Relaxed structures from a DFT study of interstitial Be at the threading screw (c-type) dislocation in GaN (P63mc)

They can include metastable forms and reference structures, such as a clean host or a free molecule. Learned potentials proposed many of the starting structures, and made any amorphous part.

The defect in the dipole's cell (BeGa336N336, charge +1, net moment 1 μB), relaxed in r2SCAN:
673
Lattice="17.5781 -19.2567 2.5678 20.6375 19.2567 -2.5087 0 0 10.3674" pbc="T T T"
N 16.968 10.529 -1.354
N 15.381 13.294 -1.418
N 23.314 10.563 -1.302
N 24.894 13.333 -1.289
N 20.142 10.548 -1.25
N 18.547 13.308 -1.202
N 21.721 13.323 -1.165
N 20.113 16.083 -0.953
N 23.289 16.095 -0.991
Ga 13.75 8.689 -0.933
Ga 26.519 8.738 -0.873
Ga 15.346 11.442 -0.821
Ga 15.345 5.944 -0.669
Ga 24.922 5.991 -0.665
Ga 16.942 8.696 -0.696
Ga 23.329 8.729 -0.663
Ga 24.923 11.482 -0.727
Ga 20.136 8.713 -0.603
Ga 18.537 11.452 -0.63
Ga 21.731 11.469 -0.6
Ga 16.934 14.198 -0.591
Ga 18.542 5.959 -0.516
Ga 21.733 5.976 -0.512
Ga 20.127 14.209 -0.468
Ga 23.32 14.224 -0.51
Ga 16.954 3.211 -0.334
Ga 20.144 3.223 -0.283
Ga 23.326 3.243 -0.345
N 4.242 3.239 -0.248
Ga 18.518 16.952 -0.249
Ga 21.704 16.964 -0.225
Ga 12.196 0.463 0.016
Ga 15.384 0.468 -0.013
Ga 18.567 0.47 -0.001
Ga 21.735 0.482 0.006
Ga 24.874 0.513 -0.023
N 7.491 3.227 0.056
N 32.807 3.284 0.086
N 9.26 0.39 0.232
Ga 2.628 2.288 0.237
Ga 23.375 -2.269 0.367
Ga 5.824 2.286 0.354
Ga 34.435 2.272 0.43
Ga 13.824 -2.278 0.481
Be 30.485 0.344 0.54
N 9.05 5.944 0.494
N 31.229 5.997 0.534
Ga 26.549 -2.254 0.585
N 29.522 3.315 0.746
N 10.619 8.696 0.681
Ga 24.971 -5.031 0.765
N 8.944 -3.139 0.779
N 10.737 3.21 0.8
N 29.653 8.751 0.763
N 7.428 -5.918 0.926
Ga 12.243 -5.014 0.914
Ga 10.632 -2.237 0.939
Ga 9.048 2.383 0.868
Ga 7.392 5.028 0.869
Ga 32.898 5.099 0.91
Ga 31.256 2.574 0.978
N 12.221 5.938 0.96
N 28.033 6.013 0.96
N 13.792 8.69 1.022
N 31.371 -3.169 1.1
Ga 8.984 7.771 1.139
N 26.473 8.753 1.082
N 15.389 11.438 1.132
Ga 10.65 -7.757 1.157
Ga 28.14 -5.032 1.158
N 24.893 11.506 1.227
N 5.81 -3.159 1.317
N 15.373 5.915 1.287
N 24.897 5.964 1.29
N 16.964 8.683 1.258
N 23.31 8.725 1.29
N 18.553 11.458 1.322
Ga 29.737 -7.805 1.422
Ga 9.061 -4.975 1.369
N 13.801 3.133 1.429
N 26.484 3.189 1.354
Ga 10.582 5.019 1.382
Ga 29.676 5.131 1.39
N 18.553 5.93 1.438
N 21.73 5.947 1.442
N 20.138 8.703 1.35
N 21.723 11.481 1.353
N 16.977 14.216 1.36
N 23.305 14.257 1.444
Ga 7.476 -7.76 1.51
N 34.515 -3.172 1.5
Ga 29.715 -2.28 1.496
Ga 12.163 7.779 1.522
N 20.136 14.235 1.485
Ga 31.327 -5.052 1.642
N 28.226 0.386 1.642
N 16.973 3.163 1.623
N 23.332 3.184 1.612
Ga 28.099 7.846 1.574
Ga 13.756 10.526 1.626
N 7.159 -0.368 1.663
N 20.155 3.178 1.673
Ga 26.516 10.586 1.727
N 18.549 16.993 1.703
N 21.711 17.003 1.729
Ga 5.874 -5.025 1.788
N 4.16 -0.388 1.807
N 32.876 -0.357 1.845
N 29.597 -0.226 1.814
Ga 26.517 5.075 1.84
Ga 15.347 7.775 1.826
Ga 15.367 13.249 1.814
Ga 7.395 -2.248 1.89
N 1.019 -0.409 1.856
N 36.069 -0.409 1.92
N 15.414 0.394 1.943
N 24.983 0.415 1.94
Ga 28.111 2.333 1.879
Ga 13.751 5.023 1.858
Ga 24.925 7.821 1.859
Ga 16.95 10.52 1.877
Ga 23.331 10.564 1.928
Ga 24.926 13.327 1.939
N 12.25 0.288 1.971
N 18.591 0.418 1.954
N 21.777 0.425 1.963
Ga 12.229 2.218 2.047
Ga 18.544 7.787 1.988
Ga 21.737 7.804 2
Ga 20.141 10.542 1.98
Ga 18.546 13.276 2.026
Ga 32.902 -2.294 2.13
Ga 16.95 5.038 2.088
Ga 23.333 5.062 2.087
Ga 21.733 13.301 2.065
Ga 4.247 -2.277 2.189
N 2.613 2.352 2.193
Ga 20.144 5.05 2.157
Ga 23.321 16.059 2.236
N 15.377 -16.032 2.342
N 18.599 -16.024 2.263
N 17.018 -2.335 2.274
N 20.209 -2.325 2.253
N 23.412 -2.325 2.325
Ga 8.803 0.345 2.308
Ga 15.38 2.287 2.31
Ga 24.933 2.318 2.282
N 5.801 2.38 2.303
Ga 20.13 16.037 2.275
N 13.837 -2.358 2.433
Ga 18.563 2.299 2.39
Ga 21.749 2.309 2.39
N 34.425 2.359 2.395
N 16.999 -13.288 2.522
N 20.208 -13.286 2.516
N 18.615 -5.068 2.481
N 21.811 -5.065 2.523
N 18.608 -10.547 2.613
N 17.014 -7.805 2.635
N 20.212 -7.807 2.614
N 15.42 -5.075 2.587
N 26.641 -2.35 2.563
Ga 2.601 0.462 2.593
Ga 5.715 0.475 2.585
N 13.807 -13.258 2.689
N 23.421 -13.294 2.689
N 15.411 -10.537 2.701
N 21.813 -10.55 2.681
N 23.411 -7.807 2.744
N 25.007 -5.059 2.719
Ga 13.845 -0.456 2.749
Ga 17.005 -0.452 2.694
Ga 20.181 -0.446 2.695
Ga 23.366 -0.436 2.717
Ga 26.555 -0.449 2.733
Ga 34.514 0.447 2.7
Ga 37.663 0.453 2.676
Ga 17.009 -16.975 2.818
N 13.815 -7.805 2.807
Ga 31.561 0.719 2.796
N 8.963 2.271 2.825
N 7.42 5.058 2.822
N 25.014 -10.559 2.907
N 12.204 -10.52 2.938
N 12.232 -5.083 2.866
N 10.677 -2.418 2.899
N 31.233 2.592 2.907
N 32.867 5.142 2.866
N 26.6 -7.809 3.018
Ga 18.615 -3.199 2.973
Ga 21.798 -3.193 3.003
Ga 4.2 3.211 2.979
Ga 18.607 -14.221 3.072
Ga 21.791 -14.223 3.149
N 10.609 -7.759 3.113
N 28.199 -5.07 3.114
Ga 15.444 -3.204 3.066
Ga 10.716 -0.531 3.105
N 9.03 7.76 3.097
Ga 15.421 -14.22 3.156
Ga 20.201 -11.467 3.243
Ga 17.029 -5.954 3.205
Ga 20.206 -5.952 3.177
Ga 24.989 -3.18 3.165
Ga 17.018 -11.465 3.252
Ga 18.614 -8.71 3.26
Ga 21.794 -8.711 3.318
Ga 23.385 -5.951 3.297
N 9.008 -4.983 3.33
Ga 7.375 3.177 3.269
N 10.627 4.967 3.343
N 29.623 5.098 3.342
Ga 23.382 -11.473 3.398
Ga 13.84 -11.436 3.416
Ga 15.435 -8.704 3.354
N 29.785 -7.807 3.378
Ga 13.854 -5.962 3.391
Ga 12.302 -3.232 3.366
N 29.907 -2.447 3.433
Ga 32.944 3.304 3.361
Ga 24.97 -8.721 3.525
N 7.43 -7.742 3.467
N 12.205 7.745 3.48
N 28.062 7.827 3.53
Ga 12.241 -8.683 3.589
Ga 26.551 -5.965 3.58
N 31.41 -5.083 3.593
N 13.792 10.518 3.581
Ga 10.652 -11.427 3.719
Ga 10.655 -5.919 3.736
N 5.841 -4.973 3.746
Ga 28.176 -3.243 3.668
Ga 8.978 5.918 3.718
N 26.484 10.58 3.683
N 7.426 -2.167 3.848
N 27.983 2.291 3.821
N 13.797 4.982 3.815
N 26.466 5.056 3.795
Ga 31.293 5.991 3.761
N 15.379 7.757 3.781
N 24.897 7.809 3.813
N 16.969 10.526 3.829
N 15.383 13.286 3.766
Ga 9.062 -8.672 3.92
Ga 28.149 -8.725 3.85
N 18.556 7.774 3.941
Ga 10.571 8.687 3.908
N 20.143 10.545 3.933
N 23.314 10.565 3.882
N 24.893 13.336 3.895
Ga 29.748 -5.98 4.002
Ga 9.078 -3.156 3.983
Ga 29.782 -0.645 4.03
N 12.242 2.176 3.991
Ga 10.563 3.134 3.993
Ga 29.629 3.286 3.976
N 16.97 5.008 4.042
N 23.31 5.039 4.04
N 21.729 7.792 3.953
Ga 29.7 8.746 3.992
N 18.554 13.299 3.978
N 21.723 13.322 4.019
N 32.995 -2.272 4.07
N 4.251 -2.23 4.144
N 20.143 5.024 4.11
Ga 7.476 -5.917 4.154
N 24.882 2.284 4.233
Ga 12.154 5.924 4.188
Ga 28.093 6.013 4.201
N 20.117 16.08 4.231
N 23.29 16.096 4.193
Ga 31.39 -3.305 4.344
N 15.385 2.246 4.264
N 18.562 2.264 4.344
N 21.733 2.274 4.344
Ga 13.75 8.687 4.251
Ga 26.512 8.749 4.314
Ga 15.347 11.437 4.363
Ga 5.894 -3.17 4.542
N 2.641 0.502 4.545
N 5.844 0.536 4.517
Ga 15.345 5.943 4.515
Ga 24.916 5.996 4.52
Ga 16.942 8.694 4.488
Ga 23.326 8.731 4.521
Ga 24.921 11.486 4.458
N 16.979 -0.489 4.649
N 20.161 -0.482 4.648
N 37.674 0.493 4.629
Ga 26.5 3.267 4.585
Ga 20.136 8.711 4.581
Ga 18.539 11.446 4.553
Ga 21.73 11.469 4.584
Ga 16.943 14.183 4.588
Ga 34.534 -3.248 4.72
N 13.776 -0.505 4.705
N 23.319 -0.48 4.669
N 26.412 -0.481 4.685
N 31.347 0.401 4.669
N 34.507 0.484 4.653
Ga 13.743 3.196 4.652
Ga 18.542 5.959 4.668
Ga 21.732 5.977 4.671
Ga 20.129 14.206 4.716
Ga 23.32 14.225 4.674
N 16.998 -16.915 4.775
Ga 16.954 3.21 4.85
Ga 23.324 3.244 4.84
N 18.6 -3.224 4.927
Ga 7.504 -0.4 4.902
Ga 28.022 0.523 4.857
N 4.244 3.238 4.936
Ga 20.144 3.223 4.901
Ga 18.521 16.944 4.936
N 18.601 -14.174 5.026
N 15.393 -3.227 5.022
N 21.804 -3.224 4.959
Ga 4.256 -0.448 5.041
Ga 21.704 16.963 4.958
N 15.404 -14.173 5.112
N 21.797 -14.168 5.102
N 20.21 -5.964 5.13
N 25.011 -3.226 5.125
Ga 1.06 -0.463 5.086
Ga 32.933 -0.539 5.082
N 10.461 -0.402 5.086
N 17.006 -11.438 5.206
N 20.206 -11.439 5.196
N 18.609 -8.701 5.213
N 17.006 -5.96 5.159
Ga 36.099 -0.483 5.151
Ga 12.196 0.463 5.2
Ga 15.384 0.468 5.171
Ga 18.568 0.471 5.182
Ga 21.738 0.482 5.189
Ga 24.883 0.512 5.158
N 7.492 3.226 5.24
N 15.407 -8.69 5.307
N 21.811 -8.708 5.271
N 13.796 -5.952 5.347
N 23.414 -5.97 5.253
N 12.165 -3.198 5.33
N 32.852 3.241 5.298
N 23.407 -11.454 5.351
N 13.812 -11.412 5.37
N 9.26 0.39 5.417
Ga 2.633 2.287 5.422
Ga 18.603 -16.048 5.49
N 12.2 -8.683 5.545
N 25.01 -8.728 5.48
N 26.608 -5.977 5.537
Ga 17.007 -2.28 5.504
Ga 20.193 -2.278 5.481
Ga 23.376 -2.268 5.55
Ga 5.826 2.285 5.537
Ga 15.425 -16.051 5.561
N 28.231 -3.206 5.617
Ga 34.487 2.257 5.623
Ga 20.195 -13.295 5.745
N 10.609 -11.432 5.675
N 10.589 -5.922 5.695
Ga 18.611 -5.031 5.712
Ga 13.824 -2.277 5.665
N 9.05 5.941 5.677
N 31.243 5.977 5.716
Ga 17.019 -13.295 5.751
Ga 18.61 -10.54 5.843
N 28.197 -8.737 5.807
Ga 20.204 -7.787 5.844
Ga 15.427 -5.029 5.817
Ga 21.794 -5.032 5.752
Ga 26.553 -2.257 5.765
Ga 13.86 -13.255 5.926
Ga 23.375 -13.307 5.915
Ga 15.436 -10.524 5.934
Ga 21.792 -10.546 5.911
N 9.018 -8.68 5.876
Ga 17.023 -7.78 5.867
Ga 24.971 -5.032 5.947
Ga 31.289 2.296 5.928
N 29.61 3.22 5.914
N 10.618 8.689 5.864
N 29.659 8.74 5.948
Ga 13.836 -7.775 6.038
Ga 23.386 -7.795 5.973
N 29.792 -5.968 5.959
N 8.944 -3.136 5.963
N 10.738 3.208 5.984
Ga 24.975 -10.565 6.134
N 7.427 -5.914 6.11
Ga 12.243 -5.011 6.098
Ga 10.632 -2.236 6.123
Ga 9.049 2.382 6.052
Ga 7.391 5.026 6.052
Ga 32.893 5.054 6.107
N 12.222 5.936 6.144
Ga 12.244 -10.517 6.167
Ga 26.56 -7.806 6.244
N 28.072 5.973 6.155
N 13.793 8.684 6.206
Ga 10.65 -7.752 6.341
Ga 28.136 -5.046 6.334
N 31.391 -3.189 6.274
Ga 8.983 7.767 6.323
N 26.486 8.738 6.269
N 15.391 11.425 6.316
N 16.966 8.678 6.442
N 24.898 11.501 6.412
N 5.81 -3.157 6.501
N 26.513 3.169 6.543
N 15.373 5.913 6.471
N 24.909 5.955 6.475
N 20.142 8.698 6.534
N 23.316 8.72 6.475
N 18.559 11.447 6.506
N 21.727 11.478 6.537
N 16.991 14.184 6.54
Ga 29.738 -7.809 6.606
Ga 9.061 -4.973 6.553
Ga 29.705 -2.307 6.626
N 13.801 3.132 6.613
Ga 10.582 5.017 6.566
Ga 29.719 5.047 6.561
N 18.555 5.928 6.622
N 21.735 5.944 6.626
N 23.307 14.255 6.628
Ga 7.474 -7.755 6.694
N 34.536 -3.196 6.672
Ga 12.163 7.775 6.706
N 20.139 14.232 6.67
Ga 31.328 -5.059 6.833
N 7.159 -0.366 6.847
N 28.233 0.353 6.83
N 16.974 3.162 6.807
N 23.339 3.182 6.797
Ga 28.115 7.82 6.757
Ga 13.757 10.519 6.81
N 20.157 3.177 6.857
Ga 26.522 10.576 6.911
N 18.546 16.986 6.891
N 21.711 17.003 6.912
Ga 5.873 -5.023 6.972
N 1.02 -0.409 7.041
N 4.16 -0.388 6.991
N 32.905 -0.42 7.034
Ga 28.148 2.291 7.046
Ga 13.752 5.021 7.042
Ga 26.532 5.058 7.02
Ga 15.348 7.773 7.01
Ga 24.931 7.814 7.042
Ga 15.371 13.237 6.996
Ga 7.395 -2.247 7.074
N 36.069 -0.419 7.11
N 29.514 -0.348 7.133
N 15.414 0.393 7.126
N 18.589 0.417 7.138
N 21.773 0.424 7.146
N 24.966 0.412 7.12
Ga 16.953 10.514 7.06
Ga 23.335 10.56 7.112
Ga 24.928 13.323 7.123
N 12.249 0.288 7.155
Ga 12.229 2.217 7.231
Ga 18.546 7.784 7.172
Ga 21.741 7.801 7.184
Ga 20.145 10.536 7.165
Ga 18.555 13.262 7.211
Ga 21.736 13.299 7.248
Ga 32.923 -2.343 7.302
Ga 16.951 5.037 7.272
Ga 20.147 5.048 7.341
Ga 23.339 5.059 7.271
N 18.608 -16.022 7.445
Ga 4.247 -2.276 7.372
N 20.207 -2.326 7.437
N 2.614 2.352 7.378
Ga 23.322 16.059 7.42
N 15.4 -16.026 7.519
N 17.016 -2.335 7.458
N 23.405 -2.327 7.509
Ga 8.803 0.346 7.493
Ga 15.381 2.286 7.494
Ga 24.942 2.313 7.463
N 5.801 2.381 7.487
Ga 20.132 16.035 7.458
N 13.836 -2.359 7.617
Ga 18.564 2.298 7.574
Ga 21.752 2.308 7.574
N 34.445 2.331 7.581
N 17.001 -13.286 7.706
N 20.209 -13.286 7.7
N 18.613 -5.069 7.665
N 21.807 -5.067 7.706
N 26.628 -2.366 7.743
N 18.607 -10.547 7.797
N 17.012 -7.807 7.819
N 20.211 -7.808 7.797
N 15.419 -5.076 7.77
Ga 31.348 0.416 7.807
Ga 2.6 0.462 7.777
Ga 5.714 0.476 7.769
N 13.803 -13.273 7.881
N 23.421 -13.297 7.872
N 21.812 -10.551 7.865
N 15.408 -10.541 7.887
N 23.408 -7.811 7.928
N 24.998 -5.067 7.902
Ga 13.845 -0.457 7.933
Ga 17.004 -0.452 7.878
Ga 26.539 -0.454 7.889
Ga 20.179 -0.446 7.878
Ga 23.358 -0.438 7.901
Ga 34.489 0.428 7.876
Ga 37.658 0.45 7.857
N 31.25 2.307 7.937
Ga 17.022 -16.974 8.002
N 13.814 -7.807 7.991
N 8.963 2.272 8.009
N 7.419 5.058 8.006
N 25.01 -10.567 8.089
N 12.204 -10.526 8.123
N 12.232 -5.085 8.05
N 10.677 -2.418 8.083
N 32.846 5.064 8.055
N 26.589 -7.833 8.199
Ga 18.613 -3.2 8.157
Ga 21.793 -3.195 8.186
Ga 4.2 3.212 8.163
Ga 15.426 -14.221 8.342
Ga 18.609 -14.22 8.256
Ga 21.791 -14.224 8.333
N 10.61 -7.762 8.298
N 28.169 -5.138 8.29
Ga 15.443 -3.205 8.25
Ga 24.977 -3.186 8.347
Ga 10.716 -0.532 8.289
N 9.029 7.761 8.28
Ga 17.019 -11.466 8.436
Ga 20.2 -11.467 8.427
Ga 18.612 -8.71 8.444
Ga 17.027 -5.955 8.39
Ga 20.203 -5.954 8.361
Ga 15.433 -8.708 8.539
Ga 21.791 -8.713 8.501
Ga 23.378 -5.955 8.48
N 9.009 -4.984 8.514
N 29.848 -2.642 8.544
Ga 7.375 3.178 8.453
Ga 32.867 3.181 8.478
N 10.627 4.968 8.527
N 29.65 5.016 8.519
Ga 23.379 -11.478 8.582
Ga 13.836 -11.448 8.602
N 29.783 -7.822 8.562
Ga 13.853 -5.964 8.575
Ga 12.301 -3.233 8.551
Ga 24.962 -8.734 8.709
N 7.433 -7.747 8.651
N 12.205 7.746 8.664
N 28.073 7.8 8.711
Ga 12.241 -8.689 8.773
Ga 26.527 -5.998 8.768
N 31.412 -5.113 8.783
Ga 28.118 -3.329 8.843
N 13.791 10.521 8.766
Ga 10.655 -11.446 8.903
Ga 10.655 -5.922 8.92
N 5.842 -4.975 8.93
Ga 8.978 5.919 8.902
Ga 31.294 5.959 8.94
N 26.488 10.57 8.865
Ga 28.145 -8.733 9.033
N 7.426 -2.167 9.032
N 27.989 2.255 9.008
N 13.797 4.982 8.999
N 26.472 5.042 8.975
N 15.379 7.758 8.965
N 24.9 7.803 8.996
Ga 9.064 -8.68 9.104
Ga 29.54 -0.878 9.06
Ga 29.666 3.194 9.15
N 18.556 7.775 9.125
N 21.729 7.792 9.137
Ga 10.571 8.688 9.092
Ga 29.744 -5.997 9.184
Ga 9.078 -3.157 9.167
N 33.02 -2.367 9.241
N 12.242 2.176 9.175
Ga 10.563 3.134 9.177
N 16.97 5.009 9.226
N 23.312 5.037 9.224
Ga 29.702 8.734 9.174
Ga 7.477 -5.92 9.338
N 4.251 -2.23 9.328
N 20.144 5.025 9.294
N 15.385 2.246 9.447
N 24.885 2.28 9.414
Ga 12.154 5.925 9.371
Ga 28.108 5.98 9.373
Ga 31.372 -3.324 9.525
N 18.562 2.264 9.528
N 21.734 2.274 9.527
N 31.252 -0.116 9.642
Ga 5.894 -3.17 9.726
N 2.636 0.502 9.729
N 5.843 0.536 9.701
N 16.978 -0.49 9.833
N 20.159 -0.483 9.832
N 34.47 0.476 9.834
N 37.662 0.491 9.812
Ga 13.743 3.197 9.836
Ga 26.506 3.26 9.766
Ga 34.55 -3.29 9.908
N 13.776 -0.506 9.889
N 23.314 -0.481 9.854
N 26.39 -0.493 9.854
N 17 -16.918 9.96
Ga 27.976 0.523 10.037
N 18.599 -3.226 10.112
N 21.803 -3.226 10.143
Ga 7.502 -0.401 10.085
N 18.6 -14.176 10.21
N 15.392 -3.228 10.206
Ga 32.956 -0.622 10.212
Ga 4.254 -0.447 10.225
N 15.402 -14.185 10.297
N 21.797 -14.168 10.286
N 17.004 -5.964 10.343
N 20.209 -5.965 10.315
N 25.011 -3.228 10.309
Ga 1.053 -0.462 10.268
Ga 36.084 -0.482 10.328
N 10.461 -0.403 10.269
N 17.003 -11.442 10.39
N 20.205 -11.44 10.38
N 18.607 -8.703 10.397
N 23.414 -5.971 10.437
N 23.406 -11.454 10.536
N 15.403 -8.7 10.492
N 21.811 -8.708 10.455
N 13.795 -5.956 10.531
N 12.165 -3.2 10.514
N 13.803 -11.44 10.555
Ga 18.601 -16.05 10.674
N 12.198 -8.693 10.729
N 25.01 -8.728 10.666
N 26.609 -5.974 10.727
Ga 17.007 -2.281 10.687
Ga 20.192 -2.279 10.665
Ga 15.419 -16.062 10.75
N 28.234 -3.192 10.813
Ga 17.014 -13.3 10.935
Ga 20.193 -13.296 10.929
N 10.609 -11.458 10.859
N 10.589 -5.926 10.879
Ga 18.61 -5.033 10.895
Ga 21.794 -5.033 10.936
Ga 18.608 -10.542 11.027
N 28.196 -8.737 10.991
Ga 17.02 -7.785 11.05
Ga 20.203 -7.788 11.028
Ga 15.426 -5.032 11.001
Ga 13.838 -13.294 11.101
Ga 23.375 -13.306 11.099
Ga 15.427 -10.538 11.115
Ga 21.791 -10.546 11.095
N 9.02 -8.69 11.059
N 29.788 -5.965 11.142
Ga 13.834 -7.78 11.222
Ga 23.386 -7.794 11.158
Ga 24.975 -10.564 11.319
Ga 12.241 -10.531 11.349
Ga 26.561 -7.802 11.431
